Task: estimate the r2SCAN result for an In substitutional on Si (In_Si) in MnCu2SiS4 (I-42m) (1 in 5).
Answer: total spin moment per cell 24 μB and largest local magnetic moment (spin contribution) 4.367 μB

Task: estimate the r2SCAN result for the (101) surface of Zr4AlAs (P4/mcc) (6.3 Å film).
Answer: electronic DOS in a window of about ±0.2 eV centered on the Fermi energy 0.958 states/eV per atom

Q: What does HSE06 give for a neutral Zr vacancy (V_Zr) (8-fold site) in Zr3RuFe2 intermetallic (P4/mmm) (24-atom cell, from the pure elements) (remark: doubtful: it includes the strain energy of another functional's geometry)?
A: The E_form is 1.5 eV.

Q: What does SG4 give for an Ag substitutional on Pt (Ag_Pt) in L1₁-ordered CuPt (1 in 16)?
A: The electronic DOS in a window of about ±0.4 eV centered on the Fermi energy is 0.502 states/eV per atom.

Q: What does HISS give for the (010) surface of V5Mo intermetallic (C2/m) (8.5 Å film)?
A: The WF is 4.9 eV.

Q: What does LDA give for a Si substitutional on C (Si_C) in Y4CTe2 (P-1) (1 in 5)?
A: The electronic DOS in a window of about ±0.4 eV centered on the Fermi energy is 0.673 states/eV per atom.

Task: estimate the HSE06 result for the (110) surface of Ba8Pt3Pd2 intermetallic (C2/m) (7.6 Å film).
Answer: calculated bandgap energy 0.0 eV

Task: estimate the AM05 result for aluminum hafnium zirconium carbide (Al4Hf2ZrC6) (R3m).
Answer: electronic DOS in a window of about ±0.4 eV centered on the Fermi energy 0.137 states/eV per atom

Q: What does r²SCAN+SOC give for a neutral In vacancy (V_In) (site 1 of 2) in AlIn2BSb4 (P1) (32-atom cell)?
A: The electronic DOS in a window of about ±0.4 eV centered on the Fermi energy is 0.232 states/eV per atom.

Task: estimate the r2SCAN result for Si substituting for Ga in SrCuGa2Al (I-4m2) (1 in 10).
Answer: electronic DOS in a window of about ±0.4 eV centered on the Fermi energy 0.321 states/eV per atom

Task: estimate the r2SCAN result for a Mn substitutional on Zr (Mn_Zr) in zirconium titanium tin silicide (Zr3Ti3Sn2Si) (P-62m) (1 in 9).
Answer: energy of substitution 1.8 eV

Q: What does r2SCAN give for a neutral Ti vacancy (V_Ti) (15-fold site) in titanium tin nitride (Ti3SnN) (Cmcm) (30-atom cell)?
A: The electronic DOS in a window of about ±0.4 eV centered on the Fermi energy is 0.577 states/eV per atom.

Task: estimate the HSE06 result for HfIrCoAl intermetallic (I-4m2).
Answer: calculated bandgap energy 0.0 eV

Q: What does HSE06 give for a Rb substitutional on Ba (Rb_Ba) in BaPtZn intermetallic (P63/mmc) (1 in 8)?
A: The energy of substitution is 1.6 eV.

Q: What does PBEsol give for Al2Si2S5O (Cm)?
A: The bulk elastic modulus is 80 GPa.

Task: estimate the HSE06 result for Sn substituting for Ga (next to 8 Ga and 4 Hf) in HfZrGa6 (P4/mmm) (1 in 24).
Answer: electronic DOS in a window of about ±0.4 eV centered on the Fermi energy 0.377 states/eV per atom